Q: What does PBEsol ΔSCF on r2SCAN+rVV10 geometries give for a surface O atom (bonded to 2 Hf, and to Si of the adsorbate; 0.2 Å below the adsorbate-free surface's top heavy atom; one of 2 alike) beside intact adsorbed SiCl4 on clean m-HfO<sub>2</sub>(001) (areal coverage of 0.95 per square nanometer) (remark: its lab check passed, but had no case like this; the surface is metastable, as it has a lower form; at best metastable, as a reacted form is lower)?
A: The core-level O 1s binding energy (from the vacuum level of the adsorbate-free surface, calibrated to one measured line) is 535.89 eV and the core-level O 1s binding-energy shift (relative to the substrate's own line) is -0.30 eV.

Q: What does r2SCAN+rVV10 give for the reaction Si-O-H* + SiCl4 → Si-O-SiCl3* + HCl (next cycle's ligand exchange; following O-H* + SiCl4 → O-SiCl3* + HCl and then O-SiCl3* + H2O → O-SiCl2(OH)* + HCl and then O-SiCl2(OH)* + H2O → O-SiCl(OH)2* + HCl and then O-SiCl(OH)2* + H2O → O-Si(OH)3* + HCl; the grafted Si is bonded to one O of the surface) on α-cristobalite SiO<sub>2</sub>(101) with a single-silanol density of 4.9 nm⁻² (A<sub>cell</sub> = 1.63 nm²) (remark: charges from the smooth valence density)?
A: The Bader charge of the reacting Si atom at the transition state is 2.93 e and the Bader charge of the reacting Cl atom at the transition state is -0.70 e.